Simulation summary

Calculations on W₄Nb (I4/m) with MACE-MPA-0 (machine-learned potential) yield a shear modulus (Hill average) of 130.1 GPa, a Young's modulus (Hill average) of 345.2 GPa, an elastic constant C11 of 515.7 GPa, an elastic constant C12 of 256.4 GPa, an elastic constant C13 of 220.3 GPa and an elastic constant C33 of 557.2 GPa.
Calculations on KBa2SbO (P4/mmm) with MACE-MPA-0 (machine-learned potential) yield a shear modulus (Hill average) of 24.27 GPa, a Young's modulus (Hill average) of 61.23 GPa, an elastic constant C11 of 77.82 GPa, an elastic constant C12 of 30.50 GPa, an elastic constant C13 of 22.72 GPa and an elastic constant C33 of 78.12 GPa.
With PET-OMat-S (machine-learned potential), we obtain for YSm₂Zn (P4mm) a shear modulus (Hill average) of 23.41 GPa, a Young's modulus (Hill average) of 58.84 GPa, an elastic constant C11 of 67.59 GPa, an elastic constant C12 of 26.24 GPa, an elastic constant C13 of 30.38 GPa and an elastic constant C33 of 54.70 GPa.
With DFT (PBEsol), we obtain for CdLiCsO₂ (C2/m) a shear modulus (Hill average) of 13.99 GPa, a Young's modulus (Hill average) of 38.28 GPa, a Poisson's ratio (Hill average) of 0.368, a longitudinal speed of sound in a polycrystal of 3.476 km/s and a transverse speed of sound in a polycrystal of 1.589 km/s.